| Compound | Space group | Case | Theory | Remark | Electron affinity χ [eV] |
|---|---|---|---|---|---|
| KRhSe2(10-10) | P-3m1 | slab thickness = 6.6 Å | TASK | - | 3.62 |
| Rb2CdZn2O4(1 1 0) | C2/m | slab thickness = 6.5 Å | DFT-PBEsol | - | 2.30 |
| Nb3SBr7 | P3m1 | sheet, 1 layer | r2SCAN+D3(BJ) | doubtful | 5.14 |
| aluminium sulphide (Al2S3) | C2/m | (1 0 0) face, slab thickness = 7.4 Å | HSE12 | - | 4.09 |
| cesium magnesium triiodide (CsMgI3) | P63/mmc | (10-10) face, slab thickness = 21.1 Å | DFT-HSE06 | - | 1.64 |
| Pb2CdTe3(0 0 1) | Immm | slab thickness = 19.9 Å | r2SCAN+rVV10 | - | 4.21 |
| Na4AgI5(11-20) | R-3m | slab thickness = 8.9 Å | r2SCAN+rVV10 | - | 2.36 |
| LaOAt | - | sheet | DFT-r2SCAN | - | 2.71 |
| bismuth trisulfide (Bi2S3) | R-3c | (0001) face, slab thickness = 6.2 Å | HSE12 | - | 3.56 |
| Cu2ZrS3 | - | 2D sheet | DFT-r2SCAN | - | 4.60 |
| CuBi3O6 | P2/m | (110) surface, 9.5 Å film | DFT-r2SCAN | - | 5.01 |
| LiBaGaP2(1 0 0) | C2/m | slab thickness = 21.6 Å | DFT-HSE06 | - | 2.45 |
| clinopyroxene NaFeGe2O6(0 0 1) | - | slab thickness = 5.3 Å | DFT-r2SCAN | not the ground state | 5.72 |
| ordered In0.4Ga0.6P0.2Sb0.8(11-20) | R3m | slab thickness = 4.3 Å | DFT-HSE06 | - | 3.59 |
| ZrP2O6F2 | P-3m1 | 2D sheet, 2 monolayers | HSE06+D3 | - | 3.11 |
| As2O3 | C2 | sheet, 1 layer | BEEF-vdW | - | 2.02 |